PBEsol on r2SCAN geometries run on Ru2Al3 (I4/mmm), vacancy-mediated Fe diffusion, on Ru's site, paired with a vacancy of Ru (remark: the same calculation in r2SCAN missed its lab check; an upper bound) finished: activation energy of diffusion at a fixed vacancy concentration = 2.95 eV
HISS run on monoclinic HfO2 (P2_1/c), pair made of Mg on the Hf site and Ti on the Hf site (MgHf–TiHf), net spin 0 μB at charge -2 and 1 μB at charge -3 (remark: the pair isn't bound at some charges; the host also self-traps holes; such barriers missed their lab check, and real ones can be far lower) finished: Marcus capture barrier (hole capture at charge -3) = 2.43 eV
HSE06 on r2SCAN geometries run on amorphous gallium-zinc oxide (2:1 Ga:Zn), H atom (neighbours Ga at 1.54 Å (which has 3 O), Zn at 1.98 Å (4 O); nearest O at 2.37 and 2.54 Å) at an O vacancy with one H 3.5 Å away (charge -1; as H on metal; the missing O was bonded to 2 Ga and 1 Zn; the metals nearest to the vacant site are Ga at 1.3 Å, Ga at 1.8 Å, Zn at 2.1 Å, Ga at 3.2 Å and Ga at 3.5 Å) (remark: such values missed their lab check, which had only other elements; a learned potential made the glass; metals trap two of the electrons) finished: quadrupole coupling C_Q of ²H = 0.079 MHz, field-gradient asymmetry η = 0.18
PW6B95-D3(BJ)//ωB97X-D3(BJ) run on the product complex of the gas-phase ligand exchange Ru(C2H5)Cp(CO)2 + BCl3 → RuCpCl(CO)2 + BCl2CH2CH3, singlet (remark: not checked against measurements) finished: enthalpy at 298 K relative to the separated reactants = -63.2 kJ/mol
RPBE//r2SCAN+rVV10 run on GaN(10-10) surface without adsorbates, reaction NH2N(CH3)2(g) → NH2* + N(CH3)2* (dissociative adsorption; NH2 goes to the N atom and N(CH3)2 to the Ga atom) at two top atoms that face each other across a trough (bare Ga and bare N), 1.32 nm² cell (remark: r2SCAN+rVV10 missed its lab check on barriers) finished: activation barrier (from the adsorbed state) = 2.27 eV, transition-state energy (relative to the separated reactants) = 1.22 eV, reverse barrier = 1.55 eV
binary-encounter-Bethe (BEB) theory on G0W0 levels//ωB97X-D3(BJ) run on gaseous NbCl5(NMe3), name: pentachloro(trimethylamine)niobium (remark: not checked against measurements) finished: total electron-impact ionization cross section at 12 eV = 0.788 Å², total electron-impact ionization cross section at 15 eV = 4.80 Å², total electron-impact ionization cross section at 20 eV = 12.8 Å², total electron-impact ionization cross section at 30 eV = 23.6 Å², total electron-impact ionization cross section at 50 eV = 32.1 Å², total electron-impact ionization cross section at 70 eV = 33.5 Å²
PBEsol ΔSCF on HSE06 geometries run on non-crystalline Al2O3 layer over a non-crystalline InGa3Zn2O8 underlayer, added O atom (bonded to 1 Al at 1.77 Å and 2 Ga at 1.97 to 2.01 Å; 0.8 Å into the amorphous InGa3Zn2O8 from the interface) at interstitial O (charge -2; 0.8 Å into the amorphous InGa3Zn2O8 from the interface) in a stack (remark: atoms' shifts narrowly missed their lab check; one small model of the interface; includes a wider rearrangement of the stack; atoms move off their sites) finished: core-level O 1s binding-energy shift (relative to the mean line inside the amorphous InGa3Zn2O8 without the defect) = -0.69 eV, initial-state part of the O 1s shift (relative to the mean line inside the amorphous InGa3Zn2O8 without the defect) = -1.04 eV, final-state (screening) part of the O 1s shift (relative to the mean line inside the amorphous InGa3Zn2O8 without the defect) = 0.35 eV
r²SCAN run on MgZnO2 (Pmc21), interstitial Ta, an ordered alloy (remark: this charge state isn't settled) finished: Bader charge of the Ta atom (defect charge +5) = 2.99 e, Bader charge of the Ta atom (defect charge +3) = 2.57 e, Bader charge of the Ta atom (defect charge +1) = 2.35 e
rev-vdW-DF2 run on TMI on a clean Ni(100) surface, coverage 1.04 per nm², intact (remark: the same calculation in r2SCAN+rVV10 missed its lab check; at best metastable, as a reacted form is lower in r2SCAN+rVV10) finished: adsorption energy (negative if bound) = -0.49 eV
LAK on r2SCAN geometries run on non-crystalline In–Ga–Zn oxide with [In]:[Ga]:[Zn] = 2:1:3, Zn atom (bonded to 4 O; 2.61 Å from the defect) (the lower in coupling of 2 such) at an O vacancy holding two H (charge +2; as one H on metal and a hydroxyl; the missing O was bonded to 3 In and 1 Zn; nearest metals In at 2.0 Å, Zn at 2.3 Å, In at 2.4 Å, In at 2.8 Å and Zn at 2.8 Å) (remark: such values missed their lab check; a learned potential made the glass) finished: quadrupole coupling C_Q of ⁶⁷Zn = -10.4 MHz
DD-PBE0 on HSE06 geometries run on 4H-SiC, pair made of Mg on the Si site and vanadium on the Si site, 4H polytype, charge 0, spin 1/2, on the hexagonal site of Si and the quasi-cubic site of Si, about C1 symmetry finished: net spin on all the C atoms = 0.92 electrons, net spin on all the Mg atoms = 0.05 electrons, net spin on all the Si atoms = 0.03 electrons, net spin on all the V atoms = 0.00 electrons
RPBE//rev-vdW-DF2 run on CH3N(C)CHCH(O)N(CH2)CH3* → CH3N(C)CHCH(O)N(CH)CH3* + H* on Co(0001) (remark: not checked against measurements) finished: reaction energy (each species adsorbed separately) = -0.14 eV
ωB97M-V/SMD//B3LYP-D4 run on Si-O bond hydrolysis of Si(OH)F2-OH with H3PO4 assistance in aqueous medium, 3 further explicit waters, etchant at 1 mol/L, associative path (remark: this method missed its lab check; in ωB97M-V/SMD it lies below a neighboring minimum, so is no barrier from that side) finished: Gibbs energy of the third transition state relative to the separated reactants (H transfer, 25 °C) = 25.4 kJ/mol
r2SCAN ΔSCF run on amorphous In-Ga-Zn oxide (In:Ga:Zn = 1:3:2), Ga atom (with a share of the trapped electrons; neighbours O at 1.84, 1.89 and 1.90 Å; nearest metal Ga at 2.50 Å; 1.58 Å from the defect) at an O vacancy with one H 2.2 Å away (charge -1; as H on metal; the missing O was bonded to 3 Ga; the metals nearest to the vacant site are Ga at 1.6 Å, Ga at 1.6 Å, Ga at 2.5 Å, Ga at 3.2 Å and Ga at 3.3 Å) (remark: not checked against measurements; a learned potential made the glass; metals trap two of the electrons, and in HSE06 such forms are almost never as stable as charge +1; without the cell's charged background, about 0.2 eV higher per unit of positive charge) finished: core-level Ga 2p binding-energy shift (relative to its element's mean in the defect-free film) = -0.42 eV
r2SCAN+rVV10//rev-vdW-DF2 run on the reaction 2 Cu(hfac)(vtms)(g) → Cu(s) + Cu(hfac)2(g) + 2 vtms(g), hfac: hexafluoroacetylacetonate, vtms: vinyltrimethylsilane, SiC5H12 (remark: this method missed its lab check, putting depositions too far uphill) finished: electronic reaction energy = 0.80 eV, reaction free energy with each gas at 1 bar (200 °C) = -0.10 eV, reaction free energy with each gas at 1 bar (300 °C) = -0.27 eV, reaction free energy with each gas at 1 bar (400 °C) = -0.44 eV
r²SCAN run on Ag at the coherent interface of Ir(111) with Ru(0001), one solute atom per 0.77 nm², matched at 1:1 surface cells, rotated by 0°, Ru strained by 0.5% and 0.5% (remark: this method missed its lab check; an idealized interface, with no sites tried inside the Ru; the conductor would break within itself first) finished: Rice-Wang change in the work of separation per solute atom (negative if embrittling) (solute on the Ir fracture surface) = -1.33 eV, change in the work of separation per area (solute on the Ir fracture surface) = -0.28 J/m²
HSE06 run on rutile SnO2 (P42/mnm), C on O's site, net spin 0 μB at charge +4 and 1 μB at charge +3, in a metastable form at charge +3 (remark: it has rearranged away from the named sites; one charge is never the lowest (negative U); the same atoms are lower as another defect; an unsure charge correction; such energies were too low in their lab check) finished: vertical photoionization energy (electron release from charge +3) = 1.45 eV, vertical emission energy if radiative (hole capture at charge +3) = 1.42 eV
r2SCAN on HSE06 geometries run on α-Al2O3 (R-3c), Ni on Al's site, charge -1, spin 1, about C3 symmetry, nucleus: Al with 6 O at 1.86 to 1.98 Å, 3.49 Å from the atom with the most spin, mean of 3 alike finished: quadrupole coupling eQVzz/h of ²⁷Al = -3.94 MHz, net spin on the atom (in its Voronoi cell) = 0.001 electrons
r²SCAN run on amorphous Ga-Zn oxide (Ga:Zn = 1:1), O atom (bonded to 2 Ga and 1 Zn; to 2 Ga and 2 Zn without the defect; 4.00 Å from the defect) at interstitial H (charge -1; as H on metal; nearest metals Zn at 1.6 Å, Zn at 1.7 Å, Ga at 2.8 Å, Ga at 3.3 Å and Zn at 3.4 Å) (remark: such values missed their lab check; a learned potential made the glass; usually not the lowest form at this charge; includes a lasting rearrangement of the glass) finished: quadrupole coupling C_Q of ¹⁷O = 5.66 MHz, field-gradient asymmetry η = 0.42
r2SCAN+rVV10 run on a-Si:H supercell of composition H12Si108 (hydrogen atomic fraction 10%), reaction Si-H + HBr → Si-Br + H2 of one molecule with one Si-H bond, at one 1.5 Å bond picked for a low product, with the attacked Si bonded to 1 H and 3 Si, and the leaving H to 1 Si (remark: this method missed its lab check on reaction energies; a learned potential made the glass; some cells of the glass have a lower form) finished: reaction energy (from the free gas and the empty glass, with the by-product removed to the gas, negative if favourable) = -0.99 eV
r²SCAN run on cubic BAs (F-43m), H interstitial (H_i), net spin 0 μB at charge +1 and 1 μB at charge 0 (remark: such energies were too low in their lab check) finished: vertical emission energy if radiative (electron capture at charge +1) = 0.83 eV, vertical photoionization energy (electron release from charge 0) = 1.20 eV, vertical emission energy if radiative (hole capture at charge 0) = 0.17 eV, vertical photoionization energy (hole release from charge +1) = 0.55 eV
PBEsol with a finer k-mesh on r2SCAN+rVV10 geometries run on capacitor stack at 0 V (film: wurtzite AlN (0001), both electrodes: Ru (0001)), 8 cation planes thick, hcp Ru strained to fit the film, abrupt single-domain model, with 1/3 H added for each outermost cation at its top interface, polarized away from the top interface (remark: the same calculation in HSE06 missed its lab check; sensitive to the k-mesh) finished: electron barrier (interface that the polarization points away from) = 2.60 eV, electron barrier (interface that the polarization points toward) = 2.69 eV, hole barrier (interface that the polarization points away from) = 1.62 eV, hole barrier (interface that the polarization points toward) = 1.53 eV
harmonic transition-state theory on r2SCAN+rVV10//rev-vdW-DF2 run on IrCl(CO)3* → IrCl(CO)2* + CO* on NH-precovered Ir(111) (5.8 NH/nm²), 1.03 nm² cell (remark: the same calculation in rev-vdW-DF2 missed its lab check on clean surfaces' barriers; a bond is so stretched that an adsorbate may be little more than its pieces; the layer rearranges into a higher form than its reference, and a lower one may exist; may be too fast, as any rise to the separated fragments isn't counted) finished: log10 of the forward rate constant in s⁻¹ (200 °C) = 9.4, log10 of the forward rate constant in s⁻¹ (300 °C) = 9.9, log10 of the forward rate constant in s⁻¹ (400 °C) = 10.2
PBE0-D3(BJ)//ωB97X-D3(BJ) run on reactant complex of the gas-phase addition MoO2(acac)2 + CH3OH → MoO(CH3O)(acac)2(OH), singlet; acac: acetylacetonate (remark: not checked against measurements) finished: enthalpy at 298 K relative to the separated reactants = -33.7 kJ/mol